Computed values

Q: What does DFT (PBEsol) give for neutral antisite Sc on the Pt sublattice (5-fold site) in scandium platinum copper silicide (Sc2Pt3CuSi4) (P-4m2, No. 115) (40-atom cell)?
A: The density of states within about 0.4 eV of the Fermi level is 0.447 states/eV per atom.

Q: What does r2SCAN meta-GGA give for the Ti-Co-Pt-Al compound TiCoPtAl (I-4m2, No. 119)?
A: The density of states within about 0.4 eV of the Fermi level is 0.515 states/eV per atom.